Calculated properties

Calculations on an interstitial O atom in the subsurface layers of the Si/Ti-terminated Ti₅Si₃(0001) slab (O coverage 4.2 atoms/nm² (2 per cell), most weakly bound atom at its most stable subsurface site within 2.15 Å of the surface, the rest staying adsorbed) with rev-vdW-DF2 (remark: this method missed its lab check on pure metals) yield an energy difference ΔE with respect to O at the surface adsorption site of -1.50 eV.
Calculations on substitutional vanadium on the Rh site in RhAl (space group Pm-3m) (chemical-potential range limited by precipitation of the pure elements or by vacancies forming spontaneously, without other compounds as competing phases) with optB86b-vdW on r2SCAN geometries (remark: not checked against measurements) yield a dissolution energy of V from bulk V (Rh-rich) of 2.04 eV and a dissolution energy of V from bulk V (Al-rich) of 0.30 eV.
With r2SCAN+rVV10, we obtain for interstitial Cr in α-GeSe (space group Pnma) (remark: a lower state may be missing) a no. of unpaired e⁻ (charge +3) of 3, a no. of unpaired e⁻ (charge -1) of 3 and a Cr local moment for q = +3 (PAW sphere) of 2.88 μB.
Calculations on the complex formed by substitutional F on the O site and substitutional F on the O site (F_{O}–F_{O}) in rutile TiO₂ (charge 0, spin 1, about C2 symmetry, nucleus: Ti with 6 O at 2.00 to 2.03 Å, with the most spin, mean of 2 alike) with DFT-HSE06 (remark: hardly checked against measurements for such a metal; much of the isotropic part may be the PAW potential's error; the orbital term is left out, and may be large) yield a smallest-magnitude principal value of the ⁴⁷Ti hyperfine tensor of 5.28 MHz, a principal value of A(⁴⁷Ti) with the second-largest magnitude of 10.8 MHz, a ⁴⁷Ti hyperfine matrix eigenvalue with the largest absolute value of 27.9 MHz and a core contribution to A_iso(⁴⁷Ti) of 23.9 MHz.